crystal	symmetry	lab value	method	result
C6H6Cl2FeN2S2	C2/c, No. 15	-	r²SCAN+rVV10	average atomic basin volume of iron from Bader analysis 10.4 Å^3; average atomic basin volume of carbon from Bader analysis 10.6 Å^3; average atomic basin volume of nitrogen from Bader analysis 12.4 Å^3; average atomic basin volume of hydrogen from Bader analysis 5.6 Å^3; average atomic basin volume of sulfur from Bader analysis 22.1 Å^3; average atomic basin volume of chlorine from Bader analysis 28.5 Å^3
Sc3Mg2Zn2	C2/m, No. 12	-	r2SCAN	plasma frequency 3.15 eV; rms electron group velocity at E_F 3.03 ×10⁵ m/s; bulk resistivity × electron mean free path 16.1 ×10⁻¹⁶ Ω m²; minimum plasma frequency 2.70 eV; ħω_p (max) 3.60 eV; electrical resistivity times electron mean free path (ρ·λ) for transport along the best axis 12.7 ×10⁻¹⁶ Ω m²
GaAsO3	R3m	-	r²SCAN shifted to the HSE06 gap	refractive index for 589 nm light polarised normal to the c axis 1.97; c-axis refractive index at 589 nm 1.93
PdGa2	Cmce, No. 64	-	r2SCAN	intensity reflection coefficient at 450 nm 59 %; intensity reflection coefficient at 550 nm 59 %; intensity reflection coefficient at 633 nm 68 %; intensity reflection coefficient at 650 nm 70 %
LiReF6	R-3, No. 148	-	r2SCAN	energy above hull (E_hull) 0.0 meV/atom; cohesive energy 4.40 eV/atom; density 5.05 g/cm3; formation energy with SOC -2.593 eV/atom
Rb2MgBr4	P2_1/m, No. 11	-	r²SCAN+rVV10 shifted to the HSE06 gap	direct optical absorption onset E_onset at 1 μm⁻¹ 5.61 eV; theoretical offset of the absorption onset above the band gap 0.30 eV; direct optical absorption onset E_onset at 10 μm⁻¹ 6.45 eV; direct contribution to the absorption coefficient at 589 nm 0.00 per μm; maximum theoretical PV efficiency for a 0.5-micrometer-thick absorber (direct absorption only) 0.0 %
Sr2PdPt3Si4	P-4m2, No. 115	-	r2SCAN	plasma frequency 4.68 eV; rms electron group velocity at E_F 6.05 ×10⁵ m/s; bulk resistivity × electron mean free path 14.0 ×10⁻¹⁶ Ω m²; minimum plasma frequency 2.90 eV; ħω_p (max) 5.35 eV; electrical resistivity times electron mean free path (ρ·λ) for transport along the best axis 10.4 ×10⁻¹⁶ Ω m²
OsSe2 (osmium diselenide)	C2/m, No. 12	OsSe2 (Pa-3): formation enthalpy -28.7 kcal/mol (298 K)	r²SCAN+rVV10	ΔE_f -0.22 eV/atom
Rh5Ir7	C2/m	-	r2SCAN	average net Bader charge per Rh atom 0.09 e; average net Bader charge per Ir atom -0.06 e
Sr10Ca	C2/m, No. 12	-	r2SCAN	mean atomic volume 55.8 Å^3/atom
C28H40B2N8Ni	P-1, No. 2	-	r²SCAN+rVV10	average net Bader charge per N atom -0.90 e; average net Bader charge per H atom 0.01 e; average net Bader charge per Ni atom 1.00 e; average net Bader charge per B atom 2.09 e; average net Bader charge per C atom 0.06 e
ZrGeSb	P4/nmm	-	r2SCAN	mean atomic volume 21.2 Å^3/atom